LaRhSiN (#129) / DFT-r2SCAN / lattice constant a: 3.993 Å / lattice constant c: 8.248 Å
Ca2LaIr (Pnma) / DFT-PBEsol / lattice constant a: 7.533 Å / lattice constant b: 9.570 Å / lattice constant c: 6.501 Å / density: 5.829 g/cm³ / mean distance to the nearest neighbour: 2.829 Å / shortest distance between two atoms: 2.667 Å
Co2AgCu3 (#156), nickel replacing copper (next to 3 Ag and 9 Cu), dopant: Ni, 16.7% / DFT-r2SCAN / lattice constant a: 2.587 Å / lattice constant c: 12.64 Å / mean distance from the doped site to its 12 nearest neighbours: 2.597 Å / change in volume per atom: -0.754 %
SrAu2Ge2 (#67) / DFT-r2SCAN / lattice constant a: 6.322 Å / lattice constant b: 6.362 Å / lattice constant c: 10.70 Å